## TaNb$_3$C$_4$ in No. 221
PBE results
density: 9.357 g/cm³
mean distance to the nearest neighbour: 2.242 Å
lattice constant a: 4.483 Å
mean distance from Ta to its 6 nearest neighbours: 2.242 Å
mean distance from Nb to its 6 nearest neighbours: 2.242 Å

## Zr$_2$InN$_3$ in No. 71
PBE results
density: 7.462 g/cm³
mean distance to the nearest neighbour: 2.312 Å
lattice constant a: 3.262 Å
lattice constant b: 4.623 Å
lattice constant c: 10.02 Å
mean distance from Zr to its 6 nearest neighbours: 2.321 Å

## SnGe$_3$Hf$_2$N$_8$ in No. 6
PBE results
density: 6.438 g/cm³
mean distance to the nearest neighbour: 1.920 Å
lattice constant a: 8.340 Å
lattice constant b: 3.298 Å
lattice constant c: 8.431 Å
β of the conventional cell: 116.3 °

## HfZr$_2$TiO$_8$ in No. 2
PBEsol results
density: 6.173 g/cm³
mean distance to the nearest neighbour: 2.011 Å
lattice constant a: 4.792 Å
lattice constant b: 5.715 Å
lattice constant c: 5.717 Å
mean distance from Ti to its 6 nearest neighbours: 1.981 Å

## Cs$_4$SnPb$_3$Br$_{12}$ in No. 229
r2SCAN results
density: 4.486 g/cm³
mean distance to the nearest neighbour: 3.189 Å
lattice constant a: 11.82 Å
mean distance from Pb to its 6 nearest neighbours: 2.966 Å
mean distance from Sn to its 6 nearest neighbours: 2.923 Å

## SrCaTiSnO$_6$ in No. 47
PBE results
density: 5.050 g/cm³
mean distance to the nearest neighbour: 2.141 Å
lattice constant a: 4.015 Å
lattice constant b: 5.646 Å
lattice constant c: 5.660 Å
mean distance from Sr to its 12 nearest neighbours: 2.840 Å

## HfZrGe$_2$O$_8$ in No. 119
PBE results
density: 6.224 g/cm³
mean distance to the nearest neighbour: 1.837 Å
lattice constant a: 6.765 Å
lattice constant c: 6.331 Å
mean distance from Ge to its 4 nearest neighbours: 1.776 Å

## Cd₂Hg₂TeSSe₂ in Pm, No. 6
PBEsol results
density: 6.727 g/cm³
mean distance to the nearest neighbour: 2.618 Å
mean distance from S to its 4 nearest neighbours: 2.572 Å
mean distance from Te to its 4 nearest neighbours: 2.774 Å

## defect chalcopyrite ZnGa2Te4 in I-4
PBE results
density: 5.370 g/cm³
mean distance to the nearest neighbour: 2.676 Å
lattice constant a: 6.066 Å
lattice constant c: 12.02 Å
mean distance from Ga to its 4 nearest neighbours: 2.675 Å
measured: density 5.67 g/cm³ (defect chalcopyrite, structure type marked uncertain), a = 5.937 Å (thiogallate)

## PtIr$_2$PdGe$_2$Si$_2$ in No. 6
PBEsol results
density: 12.27 g/cm³
mean distance to the nearest neighbour: 2.421 Å
lattice constant a: 5.480 Å
lattice constant b: 3.589 Å
lattice constant c: 6.108 Å
β of the conventional cell: 90.29 °

## Zn2CdMn3Te6 in P312
PBE results
remark: not the ground state
density: 6.481 g/cm³
mean distance to the nearest neighbour: 2.893 Å
lattice constant a: 7.210 Å
lattice constant c: 6.680 Å
mean distance from Cd to its 6 nearest neighbours: 3.024 Å
mean distance from Zn to its 6 nearest neighbours: 2.949 Å

## NiBiP in No. 29
PBEsol results
density: 9.293 g/cm³
mean distance to the nearest neighbour: 2.378 Å
lattice constant a: 6.004 Å
lattice constant b: 5.851 Å
lattice constant c: 6.076 Å
mean distance from Bi to its 4 nearest neighbours: 2.709 Å

## Ti$_4$AlSi$_4$Ge$_3$ in No. 5
r2SCAN results
density: 5.069 g/cm³
mean distance to the nearest neighbour: 2.575 Å
lattice constant a: 8.699 Å
lattice constant b: 8.422 Å
lattice constant c: 4.907 Å
β of the conventional cell: 90.29 °

## SnGeW$_2$O$_{10}$ in No. 6
PBE results
density: 4.699 g/cm³
mean distance to the nearest neighbour: 1.864 Å
lattice constant a: 6.146 Å
lattice constant b: 3.755 Å
lattice constant c: 11.08 Å
β of the conventional cell: 96.46 °

## BaPb2Zn3O6 in C2
PBE results
density: 7.018 g/cm³
mean distance to the nearest neighbour: 2.100 Å
lattice constant a: 10.01 Å
lattice constant b: 5.720 Å
lattice constant c: 6.975 Å
β of the conventional cell: 90.83 °

## BaSrPt$_2$Sb$_6$ in No. 38
PBE results
density: 7.923 g/cm³
mean distance to the nearest neighbour: 2.874 Å
lattice constant a: 7.497 Å
lattice constant b: 7.514 Å
lattice constant c: 10.01 Å
mean distance from Ba to its 18 nearest neighbours: 3.809 Å

## In2AlGaO6 in Cm
PBEsol results
density: 6.175 g/cm³
mean distance to the nearest neighbour: 1.927 Å
lattice constant b: 3.168 Å
lattice constant c: 5.978 Å
β of the conventional cell: 96.86 °
mean distance from Ga to its 4 nearest neighbours: 1.881 Å

## Ga3AlN4 in C2/m
PBE results
density: 6.451 g/cm³
mean distance to the nearest neighbour: 2.089 Å
lattice constant a: 9.899 Å
lattice constant b: 2.984 Å
lattice constant c: 5.172 Å
β of the conventional cell: 99.99 °

## Zn$_5$HgS$_4$Se$_2$ in No. 8
PBEsol results
density: 5.324 g/cm³
mean distance to the nearest neighbour: 2.356 Å
lattice constant a: 6.772 Å
lattice constant b: 11.73 Å
lattice constant c: 6.777 Å
β of the conventional cell: 109.4 °

## Ge3Si3N8 in Pm
r2SCAN results
density: 4.332 g/cm³
mean distance to the nearest neighbour: 1.758 Å
lattice constant a: 7.816 Å
lattice constant b: 2.990 Å
lattice constant c: 7.817 Å
β of the conventional cell: 119.6 °

## CoPd in P4/mmm
PBEsol results
density: 10.84 g/cm³
mean distance to the nearest neighbour: 2.612 Å
mean distance from Pd to its 12 nearest neighbours: 2.616 Å
mean distance from Co to its 12 nearest neighbours: 2.616 Å

## YTaBr$_7$Cl in No. 1
PBE+D3(BJ) results
density: 4.475 g/cm³
mean distance to the nearest neighbour: 2.535 Å
lattice constant a: 6.501 Å
lattice constant b: 6.549 Å
lattice constant c: 7.788 Å
mean distance from Cl to its nearest neighbour: 2.402 Å

## Ti$_2$Nb$_2$C$_3$N in No. 139
PBEsol results
density: 6.632 g/cm³
mean distance to the nearest neighbour: 2.160 Å
lattice constant a: 4.361 Å
lattice constant c: 8.733 Å
mean distance from N to its 6 nearest neighbours: 2.200 Å
mean distance from C to its 6 nearest neighbours: 2.175 Å

## RbKCu$_6$S$_4$ in No. 8
PBEsol results
density: 4.983 g/cm³
mean distance to the nearest neighbour: 2.414 Å
lattice constant a: 14.40 Å
lattice constant b: 3.836 Å
lattice constant c: 8.277 Å
β of the conventional cell: 112.4 °